Computed values

Crystal, Space group, Theory, Result
LiZn(CO₃)(OH), #31, r²SCAN, electron Fröhlich coupling constant 2.93; E_b (electron polaron) 167 meV; polaron-renormalized electron effective mass 1.0 m_0; effective longitudinal optical phonon frequency 55 meV
InPSe3S, P1, r2SCAN+rVV10 and r2SCAN, electron Fröhlich coupling constant 1.38; E_b (electron polaron) 30 meV; polaron-renormalized electron effective mass 1.2 m_0; dimensionless Fröhlich hole–phonon coupling constant 1.23; h⁺ polaron binding energy 27 meV; polaron-renormalised hole mass 0.87 m_0
8H-zinc(II) sulfide, -, r²SCAN, electron Fröhlich coupling constant 0.534; E_b (electron polaron) 23 meV; polaron-renormalized electron effective mass 0.22 m_0; effective longitudinal optical phonon frequency 42 meV
Ca₇GeN₆, #60, r²SCAN, electron Fröhlich coupling constant 1.23; E_b (electron polaron) 70 meV; polaron-renormalized electron effective mass 0.46 m_0; effective longitudinal optical phonon frequency 56 meV
potassium trithionate, #62, r²SCAN, electron Fröhlich coupling constant 11.6; dimensionless Fröhlich hole–phonon coupling constant 13.7; effective longitudinal optical phonon frequency 30 meV
sodium orthotitanate, #2, r²SCAN, electron Fröhlich coupling constant 2.69; E_b (electron polaron) 158 meV; polaron-renormalized electron effective mass 1.1 m_0; effective longitudinal optical phonon frequency 56 meV
Cu2AlBSe4, I-4, r²SCAN, electron Fröhlich coupling constant 0.164; E_b (electron polaron) 7.1 meV; polaron-renormalized electron effective mass 0.17 m_0; dimensionless Fröhlich hole–phonon coupling constant 0.347; h⁺ polaron binding energy 15 meV; effective longitudinal optical phonon frequency 43 meV
InAgTeSe, #24, r2SCAN+rVV10 and r2SCAN, electron Fröhlich coupling constant 0.165; E_b (electron polaron) 3.5 meV; polaron-renormalized electron effective mass 0.063 m_0; dimensionless Fröhlich hole–phonon coupling constant 0.397; h⁺ polaron binding energy 8.4 meV; effective longitudinal optical phonon frequency 21 meV
LuO₂H₂Cl, #11, r2SCAN+rVV10 and r2SCAN, electron Fröhlich coupling constant 3.32; E_b (electron polaron) 164 meV; polaron-renormalized electron effective mass 2.1 m_0; dimensionless Fröhlich hole–phonon coupling constant 4.58; h⁺ polaron binding energy 231 meV; effective longitudinal optical phonon frequency 47 meV
Sr2BiTaO6, C2/m, r²SCAN, electron Fröhlich coupling constant 2.22; E_b (electron polaron) 143 meV; polaron-renormalized electron effective mass 0.83 m_0; dimensionless Fröhlich hole–phonon coupling constant 2.24; h⁺ polaron binding energy 144 meV; polaron-renormalised hole mass 0.83 m_0
PdK₂H₄, #139, r²SCAN, electron Fröhlich coupling constant 4.18; E_b (electron polaron) 129 meV; polaron-renormalized electron effective mass 2.8 m_0; effective longitudinal optical phonon frequency 29 meV
AlCdCl₄, #2, r2SCAN+rVV10 and r2SCAN, electron Fröhlich coupling constant 3.54; E_b (electron polaron) 81 meV; polaron-renormalized electron effective mass 1.7 m_0; effective longitudinal optical phonon frequency 22 meV
wurtzite zinc(II) oxide, -, r²SCAN, electron Fröhlich coupling constant 0.740; E_b (electron polaron) 52 meV; polaron-renormalized electron effective mass 0.23 m_0; dimensionless Fröhlich hole–phonon coupling constant 2.01; h⁺ polaron binding energy 144 meV; polaron-renormalised hole mass 2.7 m_0
PdKPS₄, #136, r2SCAN+rVV10 and r2SCAN, electron Fröhlich coupling constant 1.55; E_b (electron polaron) 42 meV; polaron-renormalized electron effective mass 1.0 m_0; effective longitudinal optical phonon frequency 27 meV
ZnMg₂O₃, #9, r²SCAN, electron Fröhlich coupling constant 1.18; E_b (electron polaron) 96 meV; polaron-renormalized electron effective mass 0.41 m_0; effective longitudinal optical phonon frequency 80 meV
6H-zinc(II) selenide, -, r²SCAN, electron Fröhlich coupling constant 0.378; E_b (electron polaron) 12 meV; polaron-renormalized electron effective mass 0.14 m_0; dimensionless Fröhlich hole–phonon coupling constant 0.867; h⁺ polaron binding energy 27 meV; polaron-renormalised hole mass 0.99 m_0